clean Mo(110) surface, full inhibitor layer of benzotriazole (bound by benzotriazole → C6H5N3*), 1.54 nm² cell, 2.0 molecules per nm² by r2SCAN+rVV10 (remark: sensitive to the site) => mean C-Mo bond length to the surface 2.45 Å, mean N-Mo bond length to the surface 2.16 Å, average Bader partial charge of the largest surface-bound fragment of a molecule -2.57 e, dipole moment change per cell with respect to the uninhibited surface (positive end outward = positive) 1.01 e Å